DFT results

Formula, Symmetry, System, Functional, Result
monoclinic FeCoB₂, "P2₁/m, No. 11", -, PBE, lattice constant a 3.960 Å; lattice constant b 3.009 Å; lattice constant c 5.273 Å; density 7.211 g/cm³; mean distance to the nearest neighbour 1.959 Å; β of the conventional cell 90.71 °
Sr2PbSn3O9, P4/mmm, at 4.5 GPa, r2SCAN, lattice constant a 4.037 Å; lattice constant c 12.11 Å; density 7.422 g/cm³; mean distance to the nearest neighbour 2.183 Å; mean distance from the Pb site to its 12 nearest neighbours 2.872 Å